| Formula | System | Method | Remark | Result |
|---|---|---|---|---|
| CH3CH2I* → CH2CH2I* + H* on Ru(0001) with 1.9 chd per nm² | 1.59 nm² cell, chd: 1,3-cyclohexadiene | harmonic transition-state theory on RPBE//rev-vdW-DF2 | only an estimate, as no saddle converged; may be too fast, as any rise to the separated fragments isn't counted; a reactant or product has no intact minimum; further bonds break past the saddle | base-10 logarithm of the forward reaction rate constant in s⁻¹ at 200 °C -0.1; base-10 logarithm of the forward reaction rate constant in s⁻¹ at 300 °C 2.0; base-10 logarithm of the forward reaction rate constant in s⁻¹ at 400 °C 3.5 |
| the reaction Hf(cyclo[CCHCHCHCH])(NH)* → Hf(NH)* + cyclo[CCHCHCHCH]* on Hf/N-terminated HfN(100) | - | harmonic transition-state theory on r2SCAN+rVV10//rev-vdW-DF2 | the same calculation in rev-vdW-DF2 missed its lab check on barriers; a much lower path may exist; DFT didn't follow the whole path; the saddle is mainly another motion than the bond's breaking | base-10 logarithm of the forward reaction rate constant in s⁻¹ at 200 °C -10.2; base-10 logarithm of the forward reaction rate constant in s⁻¹ at 300 °C -6.2; base-10 logarithm of the forward reaction rate constant in s⁻¹ at 400 °C -3.4; log10 of the backward rate constant in site⁻¹ s⁻¹ at 300 °C and unit coverages 5.7 |
| acetylacetonate release SiCl3OC(CH3)(CHC(CH3)(O))* → acac* + SiCl3* on mixed Co/Si-terminated CoSi2(110) | acac: acetylacetonate | harmonic transition-state theory on optB88-vdW//rev-vdW-DF2 | the same calculation in rev-vdW-DF2 missed its lab check on barriers; a lower, chelated state may have been missed; only an estimate, as no saddle converged | base-10 logarithm of the forward reaction rate constant in s⁻¹ at 200 °C 6.4; base-10 logarithm of the forward reaction rate constant in s⁻¹ at 300 °C 7.4; base-10 logarithm of the forward reaction rate constant in s⁻¹ at 400 °C 8.2 |
| ZrCl3(ads) → ZrCl2(ads) + Cl(ads) on Al-terminated D023-ZrAl3(110) | - | harmonic transition-state theory on rev-vdW-DF2 | this method missed its lab check on barriers | base-10 logarithm of the forward reaction rate constant in s⁻¹ at 200 °C 8.4; base-10 logarithm of the forward reaction rate constant in s⁻¹ at 300 °C 9.1; base-10 logarithm of the forward reaction rate constant in s⁻¹ at 400 °C 9.6; log10 of the backward rate constant in site⁻¹ s⁻¹ at 300 °C and unit coverages 7.3 |
| AlI3* → AlI2* + I*, Al/Ni-terminated NiAl(110), 1.2 iPr-dad nm⁻² precoverage | 1.64 nm² cell, iPr-dad: 1,4-diisopropyl-1,4-diazabutadiene | harmonic transition-state theory on rev-vdW-DF2 | this method missed its lab check on clean surfaces' barriers; an adsorbed state may be short-lived; an earlier saddle may be higher; may be too fast, as any rise to the separated fragments isn't counted | base-10 logarithm of the forward reaction rate constant in s⁻¹ at 200 °C 10.7; base-10 logarithm of the forward reaction rate constant in s⁻¹ at 300 °C 11.0; base-10 logarithm of the forward reaction rate constant in s⁻¹ at 400 °C 11.1 |
| surface reaction SiH2Cl2_ad → SiH2Cl_ad + Cl_ad on Si-terminated NbSi2(10-12) in the presence of 16.9 coadsorbed Nb per nm² | A = 1.53 nm² | harmonic transition-state theory on optB88-vdW//rev-vdW-DF2 | the same calculation in rev-vdW-DF2 missed its lab check on clean surfaces' barriers; the surface itself rearranges; an adsorbed state may be short-lived; it may split as it lands; the layer has a lower arrangement that the search missed; the layer is metastable; further bonds break past the saddle | base-10 logarithm of the forward reaction rate constant in s⁻¹ at 200 °C 12.7; base-10 logarithm of the forward reaction rate constant in s⁻¹ at 300 °C 12.6; base-10 logarithm of the forward reaction rate constant in s⁻¹ at 400 °C 12.6 |
| AlI3_ads + CuI_ads → AlI4_ads + Cu_ads on mixed Al/Cu-terminated θ-CuAl2(101) | - | harmonic transition-state theory on optB88-vdW//rev-vdW-DF2 | the same calculation in rev-vdW-DF2 missed its lab check on barriers; further bonds break past the saddle | log10 of the forward rate constant in s⁻¹ at 200 °C, per site at unit coverages 4.6; log10 of the forward rate constant in s⁻¹ at 300 °C, per site at unit coverages 6.0; log10 of the forward rate constant in s⁻¹ at 400 °C, per site at unit coverages 7.1; log10 of the backward rate constant in site⁻¹ s⁻¹ at 300 °C and unit coverages 13.1 |
| *AlCl3 → *AlCl2 + *Cl on AlCl*-precovered Ir(111), 4.8 AlCl* nm⁻² | A = 1.03 nm² | harmonic transition-state theory on r2SCAN+rVV10//rev-vdW-DF2 | the same calculation in rev-vdW-DF2 missed its lab check on clean surfaces' barriers; an adsorbed state may be short-lived | base-10 logarithm of the forward reaction rate constant in s⁻¹ at 200 °C 9.0; base-10 logarithm of the forward reaction rate constant in s⁻¹ at 300 °C 9.7; base-10 logarithm of the forward reaction rate constant in s⁻¹ at 400 °C 10.1 |
| the reaction Al(CH3)2(Cp)* → Al(CH3)2* + (Cp)* on Al/Cu-terminated η2-CuAl(001) (axes b < c < a) | - | harmonic transition-state theory on RPBE//rev-vdW-DF2 | - | base-10 logarithm of the forward reaction rate constant in s⁻¹ at 200 °C 9.2; base-10 logarithm of the forward reaction rate constant in s⁻¹ at 300 °C 9.6; base-10 logarithm of the forward reaction rate constant in s⁻¹ at 400 °C 9.9; log10 of the backward rate constant in site⁻¹ s⁻¹ at 300 °C and unit coverages 7.2; log10 of the reactive sticking coefficient at 300 °C -7.2 |
| *CH3OH → *CH2OH + *H on CO*-precovered Mo(321), 9.0 CO* nm⁻² | A = 1.11 nm² | harmonic transition-state theory on rev-vdW-DF2 | this method missed its lab check on clean surfaces' barriers; the layer has a lower arrangement that the search missed; the search may have missed a lower arrangement of the layer | base-10 logarithm of the forward reaction rate constant in s⁻¹ at 200 °C 0.9; base-10 logarithm of the forward reaction rate constant in s⁻¹ at 300 °C 2.9; base-10 logarithm of the forward reaction rate constant in s⁻¹ at 400 °C 4.3 |
| reaction IrF6* + H* → IrF5* + HF* on Si-terminated IrSi(011) (axes b < a < c) precovered with 10.2 H per nm² | A = 1.57 nm² | harmonic transition-state theory on optB88-vdW//rev-vdW-DF2 | the same calculation in rev-vdW-DF2 missed its lab check on clean surfaces' barriers; the barrier may be too low, as DFT didn't follow the whole path; DFT didn't follow the whole path; may be too fast, as any rise to the separated fragments isn't counted; further bonds break past the saddle | log10 of the forward rate constant in s⁻¹ at 200 °C, per site at unit coverages -2.2; log10 of the forward rate constant in s⁻¹ at 300 °C, per site at unit coverages 0.7; log10 of the forward rate constant in s⁻¹ at 400 °C, per site at unit coverages 2.7 |
| reaction Ni(CH2CCH2)(Cp)* → Ni(Cp)* + CH2CCH2* on Ni-terminated δ-Ni2Si(100) (axes b < a < c) | - | harmonic transition-state theory on r2SCAN+rVV10//rev-vdW-DF2 | the same calculation in rev-vdW-DF2 missed its lab check on barriers; an adsorbate's ring lies on the surface, and has nearly left its metal | base-10 logarithm of the forward reaction rate constant in s⁻¹ at 200 °C 9.7; base-10 logarithm of the forward reaction rate constant in s⁻¹ at 300 °C 10.3; base-10 logarithm of the forward reaction rate constant in s⁻¹ at 400 °C 10.7 |